First-principles data

TiMoTc2 (Fm-3m); r2SCAN meta-GGA; hyperbolic window width ΔE: 0.00 eV; chroma C*: 3; CIE L*: 81.8; a* (redness/greenness): 3; b* value: -1; lowest plasma energy E_p over electric-field directions: 4.18 eV
Sc2HfSe4 (#65); r2SCAN meta-GGA; hyperbolic window width ΔE: 0.00 eV; chroma C*: 19; CIE L*: 49.4; a* (redness/greenness): -8; b* value: -18; lowest plasma energy E_p over electric-field directions: 3.64 eV
MAX-phase Hf2AlC; r2SCAN meta-GGA; hyperbolic window width ΔE: 0.00 eV; chroma C*: 5; CIE L*: 71; a* (redness/greenness): 3; b* value: 4; lowest plasma energy E_p over electric-field directions: 2.36 eV
MnRhGe (#46); r2SCAN meta-GGA; hyperbolic window width ΔE: 0.00 eV; chroma C*: 5; CIE L*: 75; a* (redness/greenness): 4; b* value: -3; lowest plasma energy E_p over electric-field directions: 2.11 eV
Sc3Tc (P63/mmc); r2SCAN meta-GGA; hyperbolic window width ΔE: 0.00 eV; chroma C*: 2; CIE L*: 81.7; a* (redness/greenness): 2; b* value: 0.0; lowest plasma energy E_p over electric-field directions: 3.11 eV
YWC2 (#62); r2SCAN meta-GGA; hyperbolic window width ΔE: 0.00 eV; chroma C*: 3; CIE L*: 74; a* (redness/greenness): 1; b* value: 3.2; lowest plasma energy E_p over electric-field directions: 2.40 eV
Au2InTe3 (Cc); r2SCAN meta-GGA; hyperbolic window width ΔE: 0.00 eV; chroma C*: 4.4; CIE L*: 61; a* (redness/greenness): 3; b* value: 4; lowest plasma energy E_p over electric-field directions: 2.55 eV
MnFe2Co3 (#123); r2SCAN meta-GGA; hyperbolic window width ΔE: 0.00 eV; chroma C*: 1; CIE L*: 78; a* (redness/greenness): 1; b* value: 1; lowest plasma energy E_p over electric-field directions: 4.65 eV